Calculated properties

| formula | symmetry | system | method | remark | result |
|---|---|---|---|---|---|
| RaTe | Fm-3m | (001) surface, 10.7 Å film | N12-SX | - | electron affinity χ 1.82 eV |
| CsZn4P3 | P4/mmm, No. 123 | - | DFT-HSE06 | - | calculated largest spacing between adjacent energy levels near the Fermi level 0.881 eV; calculated gap between the highest occupied and lowest unoccupied levels 0.881 eV |
| Rh3Sn | Fmmm | - | DFT-HSE06 | - | atomic volume 14.9 Å³ per atom |
| KZnSb | P-6m2, No. 187 | (11-20) slab, 9.0 Å thick film | DFT-PBEsol | - | electron affinity χ 2.77 eV |
| Fe7Ni3 | C2/m, No. 12 | (100) slab, 18.8 Å thick film | DFT-HSE06 | doubtful: it includes the strain energy of another functional's geometry | γ_surf 1.89 J m⁻² |
| RhIrAl4 | P4/mmm | Ru substituting for Rh, 1 in 4 | DFT-PBEsol | - | average DOS within approximately ±0.4 eV of the Fermi level 0.339 states/eV per atom |
| Ag5Pb2O6 | P-31m, No. 162 | neutral C in an interstitial position, 26 atoms per supercell, pure elements as reference | DFT-HSE06 | doubtful: it includes the strain energy of another functional's geometry | defect formation enthalpy ΔHf 0.46 eV |
| ordered Ge0.5Si6.5C | Cm, No. 8 | Si-site P (site 1 of 10), 1 out of 26 | MGGAC | - | average DOS within approximately ±0.4 eV of the Fermi level 0.102 states/eV per atom |
| SrCa4S5 | C2/m | - | DFT-HSE06 | - | minimum interatomic distance 2.827 Å |
| Ca2RuZn6 | P-3m1, No. 164 | (0001) slab, 17.4 Å thick film | DFT-r2SCAN | - | mean nearest-neighbour (NN) spacing 2.652 Å; separation of the film's two opposite outermost atomic planes 15.45 Å; minimum interatomic distance 2.473 Å |
| Sr3Mn2FeO9 | P3m1, No. 156 | - | optB88-vdW | - | average DOS within approximately ±0.4 eV of the Fermi level 0.294 states/eV per atom; degree of spin polarisation around EF 20.17 %; largest atomic spin magnetic moment 2.808 Bohr magnetons |
| Fe2Rh4Pt3 | C2/m | - | DFT-PBEsol | not the ground state | atomic volume 13.7 Å³ per atom |
| Cu3ZnTe4 | P-43m, No. 215 | neutral Cu antisite on the Te site, 32-atom host supercell | r2SCAN+D4 | - | average DOS within approximately ±0.4 eV of the Fermi level 0.601 states/eV per atom |
| Co2PtNi4 | Imm2, No. 44 | (010) slab, 3.5 Å thick film | AM05 | - | average DOS within approximately ±0.2 eV of the Fermi level 1.609 states/eV per atom; degree of spin polarisation around EF -74.88 %; largest atomic spin magnetic moment 1.922 Bohr magnetons |
| TaPt2Se3Te3 | Cm, No. 8 | (010) slab, 3.8 Å thick film | DFT-r2SCAN | - | mean nearest-neighbour (NN) spacing 2.454 Å; separation of the film's two opposite outermost atomic planes 4.519 Å; minimum interatomic distance 2.374 Å |
| Ag3NO3Se | R3c, No. 161 | N-site As, 1 out of 4 | DFT-HSE06 | - | calculated largest spacing between adjacent energy levels near the Fermi level 1.628 eV; calculated gap between the highest occupied and lowest unoccupied levels 1.628 eV |
| Na2UF6 | P-3, No. 147 | - | optPBE-vdW | - | largest atomic spin magnetic moment 1.980 Bohr magnetons |
| Ba2UCu2S5 | C2/m, No. 12 | - | DFT-HSE06 | - | calculated gap between the highest occupied and lowest unoccupied levels 1.440 eV; largest atomic spin magnetic moment 1.875 Bohr magnetons |
| Ti4Pd | I4/mmm, No. 139 | (101) slab, 9.1 Å thick film | r2SCAN+SOC | - | γ_surf 2.04 J m⁻² |
| HfSeTe | P-3m1, No. 164 | ultrathin sheet, layer count 2 | vdW-DF2 | - | ionization potential (IP) 5.06 eV |
| Ti2GeN | R-3m, No. 166 | (11-20) slab, 6.0 Å thick film | DFT-HSE06 | - | average DOS within approximately ±0.2 eV of the Fermi level 0.406 states/eV per atom |
| chromium diarsenide (CrAs2) | C2/m, No. 12 | (100) slab, 11.5 Å thick film | DFT-r2SCAN | doubtful: it includes the strain energy of another functional's geometry | γ_surf 0.64 J m⁻² |
| beta1-K2ThF6 | - | F-site O (10-fold site), 8.33% O substitution | B1WC | - | calculated gap between the highest occupied and lowest unoccupied levels 3.318 eV; cell spin magnetic moment 1 Bohr magnetons; largest atomic spin magnetic moment 0.735 Bohr magnetons |
| Ir2Si | Fm-3m, No. 225 | Si-site As, 1 out of 8 | DFT-r2SCAN | - | lattice parameter a 5.625 Å; average distance from the impurity site to the 8 nearest atoms 2.461 Å; atomic volume change ΔΩ/Ω0 0.806 % |